First-principles data

We ran rev-vdW-DF2//r2SCAN+rVV10 on the reaction Sr(Me2amd)* + F* → Sr vacancy + SrF(Me2amd)(g) (Me2amd = N,N'-dimethylacetamidinate) at a top Sr atom (originally bonded to 7 F) on SrF2 (111) (1.29 nm² slab cell) (remark: not checked against measurements) and found that its desorption energy of the volatile etch product is 5.20 eV. When the band of the Si-N stretch of NH2 bonded to Si (mixed with the motion of the slab's own bonds; one mode per cell) at the reacting site before the step N-H* + SiMe3(NMe2) → N-SiMe3* + HNMe2 on silicon (100)-(2×1) surface with one NH2 group and one hydrogen atom per dimer and the groups lined up on one side of the row (1.2 nm² per periodic cell) is calculated with r2SCAN+rVV10 (remark: not checked against measurements; this method's intensities are noisy on Si and Ge, and weak ones by twofold or more), the IR intensity per cell from the dynamic dipole normal to the surface is 9.9 km/mol. When the reaction Si-C + H2 → Si-H + H-C of one molecule with one Si-C bond in organosilicate glass (SiCOH) with CH2 as a quarter of its bridges (modelled as Si32C16O48H32) (at one 1.86 Å bond picked for a low transition state, with the attacked Si bonded to 1 O and 3 C, and the leaving C to 2 H and 2 Si at angles of 99°, 107° and 132° to the bond, before the molecule comes) is calculated with r2SCAN+rVV10 (remark: the glass is a bond-switching model), the attacked-Si Bader charge is 2.91 e and the Bader effective charge of the departing C atom is -1.47 e. We ran PBEsol + Boltzmann transport with a constant mean free path on Zr5Pb3 (P63/mcm) (geometry optimized at the r²SCAN level) (remark: the same calculation in r2SCAN missed its lab check; a component's sign depends on the scattering that is assumed) and found that its low-field Hall coefficient R0 for H ∥ a at T = 295 K is -2.93 ×10⁻¹⁰ m³/C, its normal Hall coefficient at 295 K in a weak magnetic field parallel to c (negative for n-type conduction) is 6.71 ×10⁻¹⁰ m³/C and its directional mean of the ordinary Hall coefficient for ωcτ ≪ 1 at 295 K (RH < 0 for electrons) is 0.283 ×10⁻¹⁰ m³/C. We ran HSE06 on r2SCAN+rVV10 geometries on Pbcn-phase HfO2 with Si substituting 6.25% of the cations (εxx = εyy = +3% referred to the polar phase's (001) plane, this phase's own lowest-energy orientation, one SQS realization, Hf30Si2O64) (remark: not checked against measurements) and found that its computed bandgap (counting any defect levels) is 6.4 eV. When the reaction CNH* → CN* + H* on Rh(111) is calculated with r2SCAN+rVV10//rev-vdW-DF2 (remark: not checked against measurements; the slab's lower magnetic state isn't used), the ΔE_rxn (species adsorbed separately) is 0.03 eV. When an O atom (bonded to 2 Ga and 1 Zn; 2.75 Å from the defect) at an O vacancy holding two H (charge 0; as two H on metals; the missing O was bonded to 1 In, 1 Ga and 2 Zn; nearest metals Ga at 1.9 Å, Zn at 2.2 Å, In at 2.4 Å, Zn at 2.5 Å and Ga at 3.5 Å) in amorphous InGaZnO4 (cooled at 3 K/ps) is calculated with r²SCAN (remark: not checked against measurements; a learned potential made the glass; with the core hole its sign may differ), the initial-state oxygen 1s core-electron binding energy minus its mean value in the film without defects is -0.14 eV and the ΔEB(O 1s, initial state) with respect to the same site in the defect-free cell is 0.00 eV. We ran GGA-PBEsol on the band of the antisymmetric Hf-N stretch of N bonded to two C and Hf (mixed with the rock of CH3 bonded to N; one mode per cell) at the reacting site after the step O-H* + Hf(NMe2)4 → O-Hf(NMe2)3* + HNMe2 on Ge(100)-(2×1), with one OH and one H on each dimer, and every OH on the same side of the row (1.3 nm² cell) (remark: not checked against measurements; the product may have lower forms) and found that its IR intensity per cell from the dynamic dipole normal to the surface is 1.5 km/mol. When wurtzite Al0.67Sc0.33N with Y on 16.7% of the cation sites ((0001) film at 0% biaxial strain, one quasi-random Al24Sc16Y8N48 cell, single domain) is calculated with GGA-PBEsol (remark: not checked against measurements), the e33 is 3.20 C/m², the e31 is -0.86 C/m², the e15 is -0.23 C/m² and the e31,f is -3.66 C/m². When the gas-phase formation of Ir(SiH3)(CO)3 and SiH3CH2CHCH2 from Ir(CH2CHCH2)(CO)3 and Si2H6 by silylation is calculated with r2SCAN-D4//ωB97X-D3(BJ) (remark: not checked against measurements; DFT didn't confirm the whole path; part of the path wasn't followed, so the barrier may be higher), the enthalpy of the singlet transition state for step 2 of 2 relative to the separated reactants at 298 K is 73.0 kJ mol⁻¹. When a Zn atom (neighbours O at 1.96, 1.96 and 2.01 Å; nearest metal Zn at 2.65 Å; 1.84 Å from the defect) with the most spin in its sphere at an O vacancy (charge +1; the missing O was bonded to 3 In and 1 Zn; nearest metals Zn at 1.8 Å, In at 2.1 Å, In at 2.2 Å, In at 2.8 Å and Zn at 3.0 Å) in amorphous In-Ga-Zn oxide (In:Ga:Zn = 5:1:3) is calculated with r²SCAN (remark: a learned potential made the glass; it may ionize in a larger cell; this form is never the stable one in HSE06), the s-orbital spin population in the atom's PAW sphere is 0.052 electrons, the p-orbital spin population in the atom's PAW sphere is 0.040 electrons and the atomic d spin population ρd within the PAW radius is 0.002 electrons. When interstitial B at the Σ3 (111)[1-10] symmetric tilt grain boundary in CsCl-type NiAl (GB solute coverage = 1.76 atoms nm⁻²) is calculated with r2SCAN + Landauer transport (remark: this method missed its lab check on pure metals' clean boundaries; may not be converged), the change in specific resistance relative to the clean grain boundary is 0.010 fΩ m², the Sharvin-corrected specific resistance is 0.709 fΩ m², the average electron reflection coefficient is 43.4 % and the G/A (Landauer) is 0.6115 ×10¹⁵ S/m². We ran r2SCAN+rVV10 on one Ga atom on free-standing pristine monolayer 1T-PtSe2 (remark: this method missed its lab check; may not be converged) and found that its binding energy at the most stable site, relative to the free atom (positive = bound) is 2.79 eV, its transition-state energy for penetration relative to the free atom is -0.30 eV, its E_f at the lowest-energy site (μ_Ga = bulk Ga) is 0.24 eV and its transition-state energy for passing through the sheet, relative to bulk Ga is 2.73 eV. When the GaF + I⁺ + 2e⁻ channel in the electron ionization of gas-phase GaFI is calculated with r2SCAN-D4//ωB97X-D3(BJ) (remark: not checked against measurements), the minimum energy thermochemically required for the reaction at 0 K is 11.37 eV. We ran r²SCAN on Cl interstitial in amorphous In-Ga-Zn-O (In:Ga:Zn = 2:3:1) (charge -1, as a chloride ion, with Cl bonded to Zn at 2.30 Å, Zn at 2.41 Å, Ga at 2.58 Å) (remark: a learned potential made the glass) and found that its maximum harmonic wavenumber ν̃_max of the defect atoms, host held fixed is 320 cm^-1 and its atoms-in-molecules (AIM) charge on that chlorine atom is -0.68 e. When zirconium-site niobium (Nb_{Zr}) in baddeleyite (ZrO2) (lowest-energy configuration for each charge state) is calculated with r²SCAN (remark: the supercell may bias an open shell's anisotropy; not checked against measurements), the strain derivative of the formation energy in charge state 0 under tensile biaxial strain in the (001) plane is 48 meV/% and the slope of defect formation energy vs. axial tensile strain, uniaxial stress in the [100] direction, q = 0 is 7 meV/%. We ran B2GP-PLYP-D3(BJ)//ωB97X-D3(BJ) on the gas-phase ion-pair formation e⁻ + AlMe2Et → AlMeEt⁺ + CH3⁻ + e⁻ (remark: not checked against measurements) and found that its minimum energy thermochemically required for the reaction at 0 K is 9.52 eV. When chemical (antisite) disorder in Al4Ca (I4/mmm) (long-range order parameter S = 0.75, with 1 fully ordered and 0 fully disordered) is calculated with GGA-PBEsol (remark: the lattice partly rebuilt itself on relaxing; a cell changed shape, which a film might not allow), the g(EF), electronic density of states per atom at the Fermi level is 0.38 states/(eV atom) and the total energy per atom referenced to the perfect lattice is 0.077 eV per atom. When the 12 O atoms (those within 4 Å of the defect) at an O vacancy (charge 0; the missing O was bonded to 2 Ga and 1 Zn; nearest metals Ga at 1.6 Å, Ga at 1.8 Å, Zn at 2.5 Å, Ga at 3.0 Å and Ga at 3.3 Å) in amorphous Ga-Zn oxide (Ga:Zn = 5:1) is calculated with r²SCAN (remark: not checked against measurements; a learned potential made the glass), the initial-state ⟨EB(defect) − EB(no defect)⟩ for the O 1s level of the same atoms is -0.05 eV. We ran HSE06 on r2SCAN geometries on an H atom (of a hydroxyl; nearest O at 0.974 and 2.01 Å; its O has Zn at 2.04 Å (which has 5 O), Zn at 2.05 Å (4 O), Ga at 2.11 Å (5 O)) at interstitial H (charge -1; as a hydroxyl; nearest metals Zn at 2.5 Å, Zn at 2.6 Å, Zn at 2.7 Å, Ga at 2.8 Å and Ga at 2.8 Å) in amorphous indium gallium zinc oxide with an atomic ratio of In:Ga:Zn = 1:3:6 (remark: such values missed their lab check, which had only other elements; a learned potential made the glass; metals trap two of the electrons, and in HSE06 such forms are almost never as stable as charge +1) and found that its ²H NMR quadrupolar coupling parameter C_Q is 0.272 MHz and its η (EFG) is 0.02. When interstitial lithium (Li_{i}) in zircon (ZrSiO4) is calculated with r2SCAN with HSE06 band edges + a polaron self-interaction correction (remark: a lower state may be missing; such peaks were too low in GaN), the peak emission energy Eem for hole capture at charge 0 (if radiative) is 4.46 eV. When 2H-MoS2 (P63/mmc) with Nb on 12.5% of the Mo sites (2.3×10²¹ cm⁻³) (bulk layered crystal, periodic array of neutral dopants, at the undoped r2SCAN+rVV10 lattice, no spin-orbit coupling) is calculated with r2SCAN on r2SCAN+rVV10 geometries (remark: not checked against measurements), the distance of the Fermi level below the top of the valence band when as many holes are added to the undoped host's rigid bands is 0.709 eV and the density of states at the Fermi energy for a rigid-band model of the pristine host with equal hole density is 8.5e+21 per eV per cm³. We ran PBEsol ΔSCF on HSE06 geometries on an O atom (bonded to 2 Si at 1.63 to 1.66 Å with an angle of 140°; 3.9 Å from the defect's centre; 0.8 Å into the amorphous SiO2 from the interface) at a Si dangling bond (backed by three Si, a centre of the Pb family) (charge 0; spin moment 1 μB; 0.9 Å into the Si from the interface) in a stack of Si(111) with an overlayer of SiO2 (remark: atoms' shifts narrowly missed their lab check; one small model of the interface; the mean of any spin-split line) and found that its ΔEB(O 1s) relative to the same atom in the defect-free system is -0.03 eV. We ran LC-ωPBE-D3(BJ)/SMD//B3LYP-D4 on the aqueous oxidation of the Ge-Ge bond of GeH(SiH3)2-GeH3 (a cluster model of SiGe) by peracetic acid (etchant conc. 1 M, single-step oxidation, 3 added explicit H₂O) (remark: this method missed its lab check) and found that its G_rel of the reactant complex (RC) at 25 °C, with the infinitely separated reactants set to zero is 18.2 kJ mol⁻¹, its Gibbs energy of the transition state relative to the separated reactants (2 Ge-O bonds form, Ge-Ge breaks and O-O breaks, 25 °C) is 183.8 kJ/mol and its G(product complex) − G(separated reactants) at 25 °C is -320.1 kJ mol⁻¹. When the gas-phase protolysis Mo(CH2CHCH2)Cp(CO)2 + HI → Mo(CH2CHCH2)I(CO)2 + CpH is calculated with PBE0-D3(BJ)//ωB97X-D3(BJ) (remark: the same calculation in ωB97M-V missed its lab check on transition metals' reaction enthalpies), the ΔH_rxn at 298 K is 94.7 kJ mol⁻¹. When interstitial fluorine in the Σ5 (310)[001] symmetrical tilt boundary of L1_2-ordered Al3Sc (GB solute coverage = 0.95 atoms nm⁻²) is calculated with GGA-PBEsol (remark: not checked against measurements), the segregation energy relative to the equivalent site in bulk Al3Sc (negative if bound), most stable site is -1.29 eV. We ran LAK on r2SCAN geometries on the O atom (of those within 4 Å) whose 1s level changes most at interstitial H (charge -1) in amorphous oxide of In and Ga in the atomic ratio 1:2 (remark: such values missed their lab check; a learned potential made the glass; some sites include a lasting rearrangement of the glass; most sites probably have a lower form) and found that its mean absolute nuclear quadrupole coupling constant C_Q of oxygen-17 across 8 sites is 4.37 MHz, its smallest absolute ¹⁷O quadrupole coupling constant C_Q among 8 sites is 2.51 MHz, its ¹⁷O C_Q magnitude (max of 8 sites) is 5.64 MHz and its site-to-site variation in the absolute ¹⁷O quadrupole coupling constant C_Q (1σ, 8 sites) is 1.32 MHz. When the polar Pca2₁ phase of HfO2 with 6.25 cat.% In and compensating vacancies on 1.56% of O sites ((111) film, +2% biaxial strain, Hf30In2O63 SQS cell, single domain, axis 1 = long axis, axis 3 ∥ P (fluorite reference)) is calculated with r2SCAN+rVV10 (remark: not checked against measurements), the e33 is -1.30 C/m², the e31 is -2.28 C/m², the e32 is -1.50 C/m², the e15 is -0.34 C/m² and the e24 is 0.56 C/m². When the reaction MoH2Cp2* + H* → MoH2(Cp)* + CpH* on Si-terminated tetragonal MoSi2(112) is calculated with optB88-vdW//rev-vdW-DF2 (remark: the same calculation in rev-vdW-DF2 missed its lab check; the path may rise further; only an estimate, as no saddle converged; further bonds break past the saddle), the energy barrier measured from the isolated adsorbed reactants is 1.74 eV. We ran HSE06 on r2SCAN geometries on an O atom (bonded to 1 In, 1 Ga and 1 Zn; 2.51 Å from the defect) at interstitial H (charge -1; as H on metal; nearest metals Zn at 1.7 Å, Ga at 1.7 Å, Zn at 2.9 Å, Zn at 3.0 Å and In at 3.3 Å) in amorphous In-Ga-Zn oxide (In:Ga:Zn = 1:1:2) (remark: such values missed their lab check; a learned potential made the glass; usually not the lowest form at this charge; includes a lasting rearrangement of the glass) and found that its C_Q (e²qQ/h) of ¹⁷O is 6.24 MHz. We ran r2SCAN-D4//ωB97X-D3(BJ) on the gas-phase ion-pair formation e⁻ + MgCp(NHMe) → MgCp⁻ + NHMe⁺ (rearranged) + e⁻ (remark: not checked against measurements) and found that its minimum energy thermochemically required for the reaction at 0 K is 8.34 eV. When a free-standing (0001) film of 5 cation layers cut from layered hexagonal (P63/mmc) AlN (indices in the a, b, c = 3.3, 3.3, 4.1 Å setting, adsorbate-free) is calculated with r2SCAN+rVV10 (remark: not checked against measurements), the surface stress component parallel to the 3.29 Å lattice vector (positive = tensile) is 4.57 N/m, the surface stress perpendicular to the 3.29 Å cell edge (tensile positive) is 4.57 N/m and the magnitude of the surface shear stress along the 3.29 Å cell edge is 0.00 N/m.